1. praseodymium iridium boride PrIr3B (#8): GGA-PBEsol (remark: 4f moments left out) magnetic moment 0.00 μB per atom
2. orthorhombic vanadium(II) phosphate (Cmce): HSE (remark: the magnetic order is undecided) magnetic moment 0.00 μB per atom
3. tetragonal Si<sub>2</sub>PS<sub>4</sub> (I-4): HSE magnetic moment 0.00 μB per atom
4. SrPbSe2 (R-3m): r2SCAN+rVV10 magnetic moment 0.00 μB per atom
5. TiSn6O8 (F-43m): r2SCAN+rVV10 magnetic moment 0.00 μB per atom
6. monoclinic Ba<sub>2</sub>O(N<sub>3</sub>)F (C2/c): r2SCAN+rVV10 magnetic moment 0.00 μB per atom
7. KPa2ZrP4 (R-3m): r²SCAN magnetic moment 0.00 μB per atom
8. trigonal Ta<sub>7</sub>Tl<sub>2</sub>C<sub>6</sub> (P-3m1): r²SCAN magnetic moment 0.00 μB per atom
9. rhombohedral Ge<sub>2</sub>OS (R-3): HSE magnetic moment 0.00 μB per atom
10. orthorhombic Pr<sub>2</sub>AlO<sub>3</sub>N (Immm): r²SCAN (remark: 4f moments left out) magnetic moment 0.00 μB per atom
11. cubic Hf<sub>6</sub>Pd<sub>16</sub>Al<sub>7</sub> (Fm-3m): DFT-LDA magnetic moment 0.00 μB per atom
12. MgCu2-type CaAl<sub>2</sub>: r²SCAN magnetic moment 0.00 μB per atom
13. tetragonal MgTi<sub>2</sub>ON<sub>2</sub> (I4/mmm): r²SCAN magnetic moment 0.00 μB per atom
14. TaPd6Al (P63/mmc): r²SCAN magnetic moment 0.00 μB per atom
15. orthorhombic Sr<sub>2</sub>ZnO<sub>3</sub> (Immm): r2SCAN+U magnetic moment 0.00 μB per atom
16. monoclinic europium(II) metaborate (C2/c): r²SCAN (remark: the magnetic order is undecided) magnetic moment 1.00 μB per atom
17. tetragonal ScCo<sub>4</sub>Si<sub>2</sub> (P4<sub>2</sub>/mnm): r²SCAN magnetic moment 0.80 μB per atom
18. spinel cadmium thioindate: r2SCAN+rVV10 magnetic moment 0.00 μB per atom
19. monoclinic Cu<sub>16</sub>B<sub>16</sub>PoS<sub>31</sub> (P2): r2SCANh magnetic moment 0.00 μB per atom
20. monoclinic zirconium nitride fluoride (P2<sub>1</sub>/c): r2SCAN+rVV10 magnetic moment 0.00 μB per atom
21. rutile magnesium difluoride (P4<sub>2</sub>/mnm): r²SCAN magnetic moment 0.00 μB per atom
22. monoclinic La<sub>12</sub>Nb<sub>3</sub>ReO<sub>28</sub> (Pm): HSE (remark: the magnetic order is undecided) magnetic moment 0.05 μB per atom
23. tetragonal Ag<sub>3</sub>VS<sub>4</sub> (I-42m): r2SCANh magnetic moment 0.00 μB per atom
24. TaMoCN (Pmm2): r²SCAN magnetic moment 0.00 μB per atom